First-principles data

Ca6Te2S3Se (space group #5), with the lattice vectors of Sr6Te2S3Se
functional: r2SCAN+D4
calculated bandgap: 2.5 eV

ordered Cs0.5K0.5LiTe (space group #99)
functional: PBEsol
E_f: -1.1 eV atom⁻¹

Rh2AgIn3 (space group P4/mmm)
functional: HSE06
E_f: -0.4 eV atom⁻¹

WCo2 (space group #63)
functional: r2SCAN
remark: without LO-TO splitting
maximum zone-center phonon frequency (no LO-TO splitting): 268 cm^-1

HgGa4Sb4Te (space group R3m), +2% uniaxial strain along [11-20], other dimensions held
functional: r2SCAN
E_strain: 3.266 meV/atom
applied uniaxial stress (σ > 0 for tension): 1.699 GPa

Pt3Cu5 (space group #166)
functional: r2SCAN
remark: doubtful
DOS near EF (about ±0.2 eV): 0.429 states/eV per atom

ordered Cs0.5K0.5CaAs (space group #99)
functional: PBEsol
me*: 0.24 mₑ

Ca2La2AlGa3Si4 (space group Cm)
functional: PBEsol
DOS near EF (about ±0.4 eV): 0.427 states/eV per atom
Hill-averaged shear modulus GH: 50.38 GPa
Hill-averaged Young's modulus: 121.0 GPa
highest phonon frequency at q = 0 for the cell used in the calculation: 460.5 cm^-1
mixing enthalpy with respect to P-3m1 CaLaAl2Si2 and P-3m1 CaLaGa2Si2: 2.232 meV/atom
isotropic Poisson ratio (VRH): 0.201

SrGa6 (space group P4/mmm)
functional: HSE06
DOS near EF (about ±0.2 eV): 0.285 states/eV per atom

HfTiNbAu (space group P4mm)
functional: r2SCAN+SOC
DOS near EF (about ±0.2 eV): 0.984 states/eV per atom

germanium(IV) selenide (space group #122)
functional: r2SCAN
remark: without LO-TO splitting
maximum zone-center phonon frequency (no LO-TO splitting): 294 cm^-1

SiSSe (space group #46), at 2 gigapascals
functional: rVV10
lowest ω_opt(Γ) (< 0 if imaginary): 88.40 cm^-1

Pt3Pd2Cu (space group #164)
functional: r2SCAN
E_f: -0.1 eV atom⁻¹

RbMgN3O6 (space group #146), with the lattice vectors of CsMgN3O6
functional: r2SCAN
remark: without LO-TO splitting
maximum zone-center phonon frequency (no LO-TO splitting): 1415 cm^-1

WAl2Cu (space group P4/mmm)
functional: EAM (force field)
remark: doubtful: it relaxed to a cell whose proportions differ from the given one's by over 8%
cell volume per atom: 16 A^3/atom

Ir2PtNiAl2 (space group #99)
functional: r2SCAN
DOS near EF (about ±0.4 eV): 0.734 states/eV per atom